| crystal | space group | lab value | functional | result |
|---|---|---|---|---|
| NbSbO5 | C2/m | - | Boltzmann equation in the hybrid HSE06 | relative coherence contribution to the lattice thermal conductivity at 300 K (BTE, HSE06) 4.00 %; ratio of largest to smallest principal lattice thermal conductivity at 300 K from the phonon Boltzmann equation at the HSE06 level 2.91; smallest principal value of the HSE06 BTE lattice thermal conductivity tensor at 300 K 9.12 W/(m·K); mean ratio of phonon linewidth to phonon frequency at 300 K from the Boltzmann equation with HSE06 force constants 1.70 %; orientation-averaged phonon thermal conductivity at 300 K calculated with the HSE06 hybrid functional 15.8 W/(m·K) |
| trigonal Mg2SiO4 | #164 | Mg2SiO4 (forsterite, Pnma): thermal conductivity 3.3 W/(m K) (ceramic) | Boltzmann equation in the hybrid HSE06 | relative coherence contribution to the lattice thermal conductivity at 300 K (BTE, HSE06) 6.00 %; ratio of largest to smallest principal lattice thermal conductivity at 300 K from the phonon Boltzmann equation at the HSE06 level 2.52; smallest principal value of the HSE06 BTE lattice thermal conductivity tensor at 300 K 5.09 W/(m·K); mean phonon Γ/ω (HSE06, 300 K) 1.6 %; orientation-averaged phonon thermal conductivity at 300 K calculated with the HSE06 hybrid functional 7.67 W/(m·K) |
| rhombohedral FeCrO3 | #148 | - | Boltzmann equation in the hybrid HSE06 | relative coherence contribution to the lattice thermal conductivity at 300 K (BTE, HSE06) 2.16 %; mean ratio of phonon linewidth to phonon frequency at 300 K from the Boltzmann equation with HSE06 force constants 1.31 % |
| CsCuPTe2Se | P21/c | - | Boltzmann equation in the hybrid HSE06 | relative coherence contribution to the lattice thermal conductivity at 300 K (BTE, HSE06) 45.00 %; ratio of largest to smallest principal lattice thermal conductivity at 300 K from the phonon Boltzmann equation at the HSE06 level 2.89; smallest principal value of the HSE06 BTE lattice thermal conductivity tensor at 300 K 0.12 W/(m·K); mean ratio of phonon linewidth to phonon frequency at 300 K from the Boltzmann equation with HSE06 force constants 7.70 %; orientation-averaged phonon thermal conductivity at 300 K calculated with the HSE06 hybrid functional 0.19 W/(m·K) |